DFT results

r2SCAN gives hexagonal Sc6Zr2Ag (space group P-62m) a spontaneous magnetization of 0.077 T and a spin polarization of the density of states at the Fermi level of 12 %. r²SCAN+U gives monoclinic Na2LaCeTi4O12 (space group C2) a spontaneous magnetization of 0.051 T. r2SCAN predicts that tetragonal MnFePt6 (space group P4/mmm) has a spontaneous magnetization of 0.94 T and a spin polarization of the density of states at the Fermi level of 8 %. r²SCAN+rVV10 gives monoclinic Na3Ce2ThTe6 (space group C2/m) a spontaneous magnetization of 0.079 T and a spin polarization of the density of states at the Fermi level of 73 %. r2SCAN predicts that rhombohedral Pd2PtAg2 (space group R-3m) has a spontaneous magnetization of 0.10 T and a spin polarization of the density of states at the Fermi level of -26 %. r²SCAN+rVV10 gives monoclinic PuBr3·6H2O (space group P2/c) a spontaneous magnetization of 0.21 T. r2SCAN gives Ba4SrPu3O12 (space group Im-3m) a spontaneous magnetization of 0.34 T and a spin polarization of the density of states at the Fermi level of 100 %. r2SCAN gives orthorhombic RbRhNp2S4 (space group Cmcm) a spontaneous magnetization of 0.41 T and a spin polarization of the density of states at the Fermi level of 52 %. r²SCAN+rVV10 predicts that monoclinic Sr2U3S8 (space group C2/m) has a spontaneous magnetization of 0.19 T and a spin polarization of the density of states at the Fermi level of 100 %. r²SCAN+rVV10 predicts that monoclinic C10H12CoN2O8S2 (space group C2/c) has a spontaneous magnetization of 0.099 T. r2SCAN gives Cs3Ag2AcF9 (space group P-3m1) a spontaneous magnetization of 0.038 T and a spin polarization of the density of states at the Fermi level of -100 %. r²SCAN+U gives tetragonal SrMg30NiO32 (space group P4/mmm) a spontaneous magnetization of 0.038 T.